Simulation summary

Na2TiWN4 in I-4 | DFT-r2SCAN | E_form: -1.0 eV/atom